First-principles data

Formula; Symmetry; Functional; Result
barium trimolybdate; P21/c; DFT-r2SCAN; incompressibility 51 GPa
Rb3ClF2; Immm; DFT-HSE06; computed E_g 6.40 eV
rubidium scandium oxide RbScO2; R-3m; DFT-r2SCAN; "conduction-band density-of-states effective mass 1.5 m₀; conduction band effective density of states N_c at 300 K 4.5e+19 cm⁻³; energy offset of the second conduction band from the first 2.05 eV; valence-band hole effective mass 2.0 m₀; density of states effective mass of holes 7.9 m₀; N_v at 300 K 5.6e+20 cm⁻³"
TiVS3; R-3; DFT-r2SCAN; largest local spin moment inside an integration sphere 1.96 μ_B
rubidium manganese vanadium fluoride Rb2MnVF6; Fm-3m; r2SCAN+U shifted to the HSE06 gap; "refractive index in the long-wavelength limit 1.53; optical permittivity ε_opt 2.34; index of refraction at 589 nm 1.54; reciprocal dispersive power 60; threshold energy for direct absorption of 1 per micrometer 4.57 eV; computed energy difference ΔE (absorption onset minus band gap) 0.95 eV"
K2SHI; P21/m; r2SCAN with spin–orbit coupling; "valence-band spin splitting Δ_v 0.00 meV; spin-splitting parameter α of the valence band 0.00 eV Å; spin splitting of the conduction band 0.00 meV; spin-splitting strength α in the conduction band 0.00 eV Å"
lanthanum gallium germanide La2GaGe6; C2/m; DFT-r2SCAN; "NN Ge–Ge separation 2.47 Å; nearest-neighbour bond length d(Ga–Ge) 2.57 Å; nearest-neighbour bond length d(La–Ge) 3.17 Å"
stannic fluoride; I41/a; r2SCAN shifted to the HSE06 gap; "threshold energy for direct absorption of 1 per micrometer 5.80 eV; computed energy difference ΔE (absorption onset minus band gap) 0.06 eV; threshold energy for direct absorption of 10 per micrometer 6.50 eV; α_dir(589 nm) 0.00 per μm; ideal PCE at 0.5 μm absorber thickness (direct transitions only) 0.0 %"
C9H12O5; P-1; r2SCAN+rVV10; "average Bader charge of C 0.52 e; average Bader charge of H 0.11 e; average Bader charge of O -1.19 e"
Ca-Rh-Ir compound Ca2RhIr2; Immm; DFT-r2SCAN; "Rh 4d PDOS per atom integrated over occupied states 8.5; occupied Rh 4d band center relative to the Fermi level -2.21 eV; Ir 5d PDOS per atom integrated over occupied states 8.2; occupied Ir 5d band center relative to the Fermi level -2.95 eV"
CsV(C2O4)2·6H2O; C2/m; r2SCAN+U+rVV10; "average volume of cesium atoms by Bader partitioning 36.3 Å³; average volume of vanadium atoms by Bader partitioning 8.1 Å³; average volume of hydrogen atoms by Bader partitioning 1.6 Å³; average volume of carbon atoms by Bader partitioning 4.7 Å³; average volume of oxygen atoms by Bader partitioning 17.3 Å³"
Sr-Ca-Ga compound SrCaGa; Pnma; DFT-r2SCAN; "intraband plasma frequency 1.90 eV; square root of the mean-square Fermi velocity 2.69 ×10⁵ m/s; ρλ 41.6 ×10⁻¹⁶ Ω m²; minimum plasma frequency 1.32 eV; maximum Drude plasma frequency 2.57 eV; resistivity × MFP along the best axis 26.5 ×10⁻¹⁶ Ω m²"